Computed values

c-BN, substitutional Cu impurity at the B site, spin magnetic moments of 1 and 0 μB in charge states -1 and -2, respectively / r2SCAN (remark: this method missed its lab check) / (2-/-) charge transition level above the VBM 3.14 eV / (2-/-) charge transition level below the CBM 1.85 eV
Bi on Mo's site in free-standing monolayer 2H-MoTe2 / r2SCAN+rVV10 (remark: such values missed their lab check) / (2-/-) charge transition level above the VBM 1.40 eV / (2-/-) charge transition level below the CBM -0.23 eV / (-1/-2) charge transition level relative to the vacuum level -3.67 eV
4H-SiC, nearest-neighbor As_Si–N_C pair, lowest-energy configuration for each charge state / DD-r2SCAN (remark: the pair may not be bound; not checked against measurements) / (+/2+) charge transition level above the VBM 1.84 eV / dε(+2/+1)/dP, referenced to the VBM 21 meV/GPa / pressure coefficient of E_C − ε(+2/+1) -18 meV/GPa
rutile TiO2 [P42/mnm], Ir on Ti's site, net spin 2 μB at charge +1 and 1 μB at charge 0 / DD-r2SCAN (remark: depends on the cell's size) / (0/+) charge transition level above the VBM 1.61 eV / (0/+) charge transition level below the CBM 1.87 eV
MgAl2O4 spinel [Fd-3m], Si on O's site / G0W0@r2SCAN + r2SCAN relaxation energies (remark: an unsure finite-size correction; the host's gap may be too narrow; not converged with the cell's size; not checked against measurements) / (4+/5+) charge transition level above the VBM 1.68 eV
hexagonal La2O3 [P-3m1], Ni on La's site, net spin 2 μB at charge -1 and 1 μB at charge -2, in a metastable form at charge -2 / HISS (remark: it has rearranged away from the named sites; this method missed its lab check) / (2-/-) charge transition level above the VBM 4.20 eV / (2-/-) charge transition level below the CBM 1.69 eV
1T-HfS₂ [P3̄m1, no. 164], Agᵢ / DD-RSH-CAM + a hydrogenic model with r2SCAN's band mass (remark: a lower state may be missing; less sure for a partly filled d or f shell; this method missed its lab check) / (0/+) charge transition level above the VBM 2.04 eV / (0/+) charge transition level below the CBM 0.02 eV
rhombohedral YOF [R-3m], Fe on Y's site / r2SCAN with HSE06 band edges (remark: less sure for a partly filled d or f shell; a charge may not be stable; the host's gap may be too narrow; this method missed its lab check) / (0/+) charge transition level above the VBM 1.16 eV / (0/+) charge transition level below the CBM 5.48 eV
interstitial Fe atom in amorphous hydrogenated silicon carbonitride, a-SiCN:H, containing 39 at.% H, averaged over cells with only the lowest-energy site of each counted / PBEsol on r2SCAN geometries (remark: not checked against measurements; the glass is a bond-switching model) / (+/2+) charge transition level above the VBM 0.50 eV / (0/+) charge transition level above the VBM 1.53 eV
Zn4SeS3 [P-43m], Br on S's site, an ordered alloy / r2SCAN with HSE06 band edges + a hydrogenic model with r2SCAN's band mass (remark: the host's gap may be too narrow; this method missed its lab check) / (0/+) charge transition level above the VBM 3.00 eV / (0/+) charge transition level below the CBM 0.03 eV
beta-Ga₂O₃, Mg_Ga, 4i site, CN = 6 (O), mean d = 2.00 Å / HSE06 (remark: the host's gap may be too narrow; not checked against measurements) / (-/+) charge transition level above the VBM 0.85 eV / (-/+) charge transition level below the CBM 3.36 eV
alpha-Al₂O₃ [R3̄c, no. 167], C_O, total magnetic moment 0 μB for q = +2 and 1 μB for q = +1 / HISS (remark: it has rearranged away from the named sites; one charge is never the lowest (negative U); this method missed its lab check) / (+/2+) charge transition level above the VBM 3.43 eV / (+/2+) charge transition level below the CBM 6.01 eV
InGaZnO₄ [P2/m, no. 10], nearest-neighbor Sn_Ga–V_In pair, ordered cation arrangement, at the In site with 6 O nearest neighbours, mean distance 2.19 Å, net magnetization 1 μB in charge state -1 and 0 μB in charge state -2 / HSE06 (remark: the same atoms are lower as another defect) / (2-/-) charge transition level above the VBM 1.22 eV / (2-/-) charge transition level below the CBM 1.80 eV
wurtzite AlN, Al_N, total magnetic moment 2 μB for q = +2 and 3 μB for q = +1 / HSE06 / (+/2+) charge transition level above the VBM 2.75 eV / (+/2+) charge transition level below the CBM 2.84 eV
zincblende GaAs, nearest-neighbor Ga_As–Zn_Ga pair, lowest-energy configuration for each charge state / HSE06 / (-/0) charge transition level above the VBM 0.34 eV / dε(0/-1)/dP, referenced to the VBM -5 meV/GPa / pressure coefficient of E_C − ε(0/-1) 122 meV/GPa
monoclinic HfO₂ [P2₁/c, no. 14], nearest-neighbor Si_Hf–Si_Hf pair, net spin moment: 0 μB for charge -2, 1 μB for charge -3, metastable defect configuration for charge -2 / r2SCAN (remark: one charge is never the lowest (negative U); the pair isn't bound at some charges; one charge would lose its carrier to a band; this method missed its lab check) / (3-/2-) charge transition level above the VBM 4.59 eV / (3-/2-) charge transition level below the CBM 0.00 eV
monoclinic ZrO₂ [P2₁/c, no. 14], Ga_Zr, total magnetic moment 1 μB for q = 0 and 0 μB for q = -1 / r2SCAN (remark: the same atoms are lower as another defect; this method missed its lab check) / (-/0) charge transition level above the VBM 0.15 eV / (-/0) charge transition level below the CBM 4.00 eV
Co substituting for Mo adjacent to V_Se in free-standing monolayer 2H-MoSe₂ / HSE06 (remark: such values missed their lab check) / (0/+) charge transition level above the VBM 0.30 eV / (0/+) charge transition level below the CBM 1.68 eV / (+1/0) charge transition level relative to the vacuum level -5.42 eV / (-/0) charge transition level above the VBM 1.30 eV / (-/0) charge transition level below the CBM 0.68 eV / (0/-1) charge transition level relative to the vacuum level -4.42 eV
rocksalt PbSe [Fm3̄m, no. 225], Br_Se / HSE06 + a hydrogenic model with r2SCAN's band mass (remark: spin-orbit coupling matters here, and is left out; this method missed its lab check) / (0/+) charge transition level above the VBM 0.72 eV / (0/+) charge transition level below the CBM 0.00 eV
Cu2O [Pn-3m], Zn on Cu's site next to interstitial H, in its lowest form at each charge / HSE06 (remark: not checked against measurements) / (0/+) charge transition level above the VBM 0.57 eV / dε(+1/0)/dP, referenced to the VBM 0 meV/GPa / pressure coefficient of E_C − ε(+1/0) 23 meV/GPa
GaAl3P4 [P-43m], interstitial F, an ordered alloy / r2SCAN with HSE06 band edges (remark: a lower state may be missing) / (-/+) charge transition level above the VBM 0.47 eV / (-/+) charge transition level below the CBM 1.84 eV
Mg₃CdTe₄ [P4̄3m, no. 215], Moᵢ, alloy with ordered site occupancies / DD-RSH-CAM (remark: a lower state may be missing; spin-orbit coupling matters here, and is left out; less sure for a partly filled d or f shell; the guest may have taken a host atom's site; this method missed its lab check) / (-/0) charge transition level above the VBM 3.00 eV / (-/0) charge transition level below the CBM 0.35 eV
Nb on Pd's site in free-standing monolayer PdSe2 (pentagonal) / HSE06 (remark: the same atoms are lower as another defect; a charge is only barely stable; such values missed their lab check) / (-/0) charge transition level above the VBM 2.16 eV / (-/0) charge transition level below the CBM 0.05 eV / (0/-1) charge transition level relative to the vacuum level -3.81 eV / (2-/-) charge transition level above the VBM 2.77 eV / (2-/-) charge transition level below the CBM -0.56 eV / (-1/-2) charge transition level relative to the vacuum level -3.20 eV
rhombohedral BaTiO3 [R3m], Rh on Ti's site / r2SCAN with HSE06 band edges (remark: less sure for a partly filled d or f shell; the host's gap is unsure) / (+/2+) charge transition level above the VBM 1.03 eV / (+/2+) charge transition level below the CBM 2.92 eV / (2-/-) charge transition level above the VBM 3.40 eV / (2-/-) charge transition level below the CBM 0.56 eV
anosovite-type Ta₃N₅, Pb_Ta, 8f position, CN = 6 (N), average neighbour distance 2.09 Å / r2SCAN with HSE06 band edges (remark: spin-orbit coupling matters here, and is left out; this method missed its lab check) / (-/3+) charge transition level above the VBM 0.96 eV / (-/3+) charge transition level below the CBM 1.31 eV
CuAu-ordered GaAlAs₂, Ir_Ga, alloy with ordered site occupancies / r2SCAN with HSE06 band edges (remark: spin-orbit coupling matters here, and is left out; less sure for a partly filled d or f shell; a charge may not be stable) / (+/2+) charge transition level above the VBM 0.28 eV / (+/2+) charge transition level below the CBM 1.57 eV
cubic BAs [F4̄3m, no. 216], Mn_B, total magnetic moment 4 μB for q = 0 and 5 μB for q = -1 / DD-r2SCAN / (-/0) charge transition level above the VBM 0.55 eV / (-/0) charge transition level below the CBM 1.33 eV
vacancy of Sn beside an adatom of H in free-standing monolayer 1T-SnS2 / dielectric-dependent range-separated hybrid r2SCAN (remark: such values missed their lab check) / (0/+) charge transition level above the VBM 2.25 eV / (0/+) charge transition level below the CBM 1.33 eV / (+1/0) charge transition level relative to the vacuum level -5.78 eV / (-/0) charge transition level above the VBM 2.28 eV / (-/0) charge transition level below the CBM 1.30 eV / (0/-1) charge transition level relative to the vacuum level -5.74 eV
wurtzite GaN [P6₃mc, no. 186], nearest-neighbor Hᵢ–Nᵢ pair, total magnetic moment 0 μB for q = +2 and 1 μB for q = +1 / HISS (remark: the pair isn't bound at some charges; this method missed its lab check) / (+/2+) charge transition level above the VBM 0.25 eV / (+/2+) charge transition level below the CBM 3.81 eV
cristobalite-like GeSe₂ [I4̄2d, no. 122], Niᵢ / r2SCAN+rVV10 with HSE06 band edges (remark: a lower state may be missing; less sure for a partly filled d or f shell) / (0/+) charge transition level above the VBM 1.35 eV / (0/+) charge transition level below the CBM 1.03 eV / (-/0) charge transition level above the VBM 2.14 eV / (-/0) charge transition level below the CBM 0.24 eV
tetragonal SrTiO3 [I4/mcm], Ag on Ti's site, net spin 2 μB at charge -1 and 1 μB at charge -2 / r2SCAN (remark: depends on the cell's size; may include a distortion of the host itself; this method missed its lab check) / (2-/-) charge transition level above the VBM 1.19 eV / (2-/-) charge transition level below the CBM 1.12 eV
HfZrO₄ [Pc, no. 7], Si_Hf, total magnetic moment 1 μB for q = -1 and 0 μB for q = -2 / DD-r2SCAN / (2-/-) charge transition level above the VBM 5.54 eV / (2-/-) charge transition level below the CBM 0.79 eV